First-principles data

## LaNb6Sn5 [R-3m]
r²SCAN results
real part of the dielectric function at 633 nm: 4.1
absorptive part ε_2 of the complex permittivity for 633 nm light: 20

## orthorhombic TiTa2Si [Cmcm]
r²SCAN results
second-order elastic constant C11: 246 GPa
second-order elastic constant C12: 101 GPa
second-order elastic constant C13: 143 GPa
second-order elastic constant C22: 325 GPa
second-order elastic constant C23: 132 GPa
second-order elastic constant C33: 311 GPa

## Rb2SbCl3F2 [P-1]
r2SCAN+rVV10 results
average QTAIM atomic volume of Rb: 26.8 Å^3
average QTAIM atomic volume of Sb: 18.0 Å^3
average QTAIM atomic volume of Cl: 32.7 Å^3
average QTAIM atomic volume of F: 16.8 Å^3

## trigonal TlCeMgCl6 [P-31c]
r2SCAN+U results
shortest Mg–Cl distance: 2.52 angstrom
shortest Ce–Cl distance: 2.77 angstrom
shortest Tl–Cl distance: 3.22 angstrom

## SrRhPdSnSb [P4/nmm]
r²SCAN results
g(E_F): 0.44 per eV per atom

## monoclinic Sr2InWO6 [P21/c]
r2SCAN+U results
calculated minimum vertical gap between the valence and conduction bands: 1.51 eV
calculated band gap including spin-orbit coupling: 1.47 eV

## MgPd3Sb2 [C2/m]
r²SCAN results
calculated bandgap: 0.00 eV

## monoclinic Ti2Cr4C3As3 [C2/c]
r²SCAN results
N_3d(E_F) of Ti in states/(eV·Ti atom): 0.37
N_3d(E_F) of Cr in states/(eV·Cr atom): 0.56
N_2p(E_F) of C in states/(eV·C atom): 0.087
N_4s(E_F) of As in states/(eV·As atom): 0.011
N_4p(E_F) of As in states/(eV·As atom): 0.18

## trigonal BaNbSbO6 [P-31c]
HSE06 results
calculated minimum vertical gap between the valence and conduction bands: 4.21 eV
calculated band gap including spin-orbit coupling: 4.20 eV
calculated lowest direct energy gap with spin–orbit effects: 4.20 eV

## Sr2Pt3O8 [C2/m]
r²SCAN results
Pugh ratio (K/G): 3.07
P-wave velocity V_P: 4.72 km/s
S-wave velocity V_S: 2.25 km/s
mean sound speed: 2.53 km/s
Debye temperature T_D: 312 K
minimal lattice thermal conductivity (k_min): 0.88 W/(m K)

## Hf2Co3Ru [R-3m]
r²SCAN results
CIE 1976 lightness: 82
colour parameter a*: -1
yellowness (b*): -1
CIELAB chroma: 1

## monoclinic CaMg4V3O12 [Cc]
r2SCAN+U results
N_V (300 K): 1.1e+21 cm⁻³
energy offset ΔE to the next same-spin valence band: 0.00 eV
ΔE to VB top of opposite spin: 2.21 eV

## YGe2 [Cmmm]
r²SCAN results
⟨q_Bader⟩(Y): 1.64 e
⟨q_Bader⟩(Ge): -0.82 e

## tetragonal Ag2MgGeO4 [I-4]
GW (G0W0@r2SCAN) results
renormalisation factor Z at the valence-band maximum: 0.75
quasiparticle residue at the bottom of the conduction band: 0.81

## monoclinic La4SbSeS2 [P2/m]
r2SCAN+rVV10 results
⟨q_Bader⟩(La): 1.57 e
⟨q_Bader⟩(Sb): -1.66 e
⟨q_Bader⟩(Se): -1.45 e
⟨q_Bader⟩(S): -1.58 e

## tetragonal Ba3Sc2S6 [I4/mmm]
r2SCAN+SOC results
E_g (r2SCAN+SOC): 1.37 eV

## C15H13NO7S [P-1]
r2SCAN+rVV10 results
nitrogen electric field gradient (V_zz): -1.92 ×10²¹ V/m²
N-site field-gradient asymmetry parameter: 0.28
N quadrupolar coupling magnitude: 0.948 MHz
highest-frequency N NQR line: 0.778 MHz
sulfur electric field gradient (V_zz): 9.11 ×10²¹ V/m²
S-site field-gradient asymmetry parameter: 0.23

## orthorhombic BaCeAgSe2S [Cmcm]
r2SCAN+rVV10 shifted to the HSE06 gap results
refractive index in the long-wavelength limit: 2.36
electronic part of the relative permittivity (ε_el): 5.57
refractive index n (λ = 589 nm): 2.46
double refraction at long wavelengths: 0.051
Δn(589 nm): 0.061
photon energy at which the direct absorption coefficient reaches 1 μm⁻¹: 2.62 eV

## trigonal RbNaTiBr6 [P312]
r2SCAN+rVV10 results
atomic volume: 34.6 Å³/atom

## orthorhombic SrCaZnSb2 [Cmc21], 121Sb Mössbauer effect
r2SCAN+rVV10 results
average Mössbauer isomer shift (IS) referenced to InSb: 1.24 mm/s

## monoclinic Tl2PaSn2S6 [C2/m]
r2SCAN+rVV10 results
shortest Pa–S distance: 2.65 angstrom
shortest Sn–S distance: 2.75 angstrom
shortest Tl–S distance: 3.16 angstrom

## MnCu2Zn [Fm-3m]
r²SCAN results
average QTAIM atomic volume of Mn: 11.6 Å^3
average QTAIM atomic volume of Cu: 13.4 Å^3
average QTAIM atomic volume of Zn: 12.6 Å^3

## orthorhombic Cu4Au3Zn4 [Immm]
r²SCAN results
real part of the dielectric function at 633 nm: -17
absorptive part ε_2 of the complex permittivity for 633 nm light: 5.5

## monoclinic V4O5F7 [P21]
r2SCAN+U results
net magnetic moment μ: 0.00 μB per atom

## tetragonal Ba2AuIn3Ga4 [P-4m2]
r²SCAN results
g(E_F): 0.33 per eV per atom

## Li2LaAcF8 [I-4]
r²SCAN results
electron occupation of the 5d subshell per lanthanum atom: 0.9
normalized first moment of the occupied La 5d projected density of states about the VBM: -1.72 eV
electron occupation of the 4f subshell per lanthanum atom: 0.2
normalized first moment of the occupied La 4f projected density of states about the VBM: -0.99 eV
electron occupation of the 6d subshell per actinium atom: 0.8
normalized first moment of the occupied Ac 6d projected density of states about the VBM: -1.68 eV

## K6HfF12 [R-3]
HSE06 results
calculated band gap in one spin channel: 8.89 eV

## SrSc2MgAu4 [R-3m]
r²SCAN results
intensity reflection coefficient at 450 nm: 46 %
intensity reflection coefficient at 550 nm: 57 %
intensity reflection coefficient at 633 nm: 65 %
intensity reflection coefficient at 650 nm: 67 %

## NiCu3 [Cmmm]
r²SCAN results
real part of the dielectric function at 633 nm: -13
absorptive part ε_2 of the complex permittivity for 633 nm light: 15

## monoclinic Rb2CeSm2Se6 [C2/m]
r2SCAN+rVV10 results
remark: 4f levels left out
calculated bandgap: 1.17 eV

## orthorhombic ScRuP [Pnma]
r²SCAN results
average QTAIM atomic volume of Sc: 10.2 Å^3
average QTAIM atomic volume of Ru: 17.9 Å^3
average QTAIM atomic volume of P: 17.0 Å^3

## PdN2O2 [R-3m]
r2SCAN+rVV10 results
nitrogen electric field gradient (V_zz): -11.5 ×10²¹ V/m²
N-site field-gradient asymmetry parameter: 0.00
N quadrupolar coupling magnitude: 5.69 MHz
highest-frequency N NQR line: 4.27 MHz
oxygen electric field gradient (V_zz): -6.17 ×10²¹ V/m²
O-site field-gradient asymmetry parameter: 0.00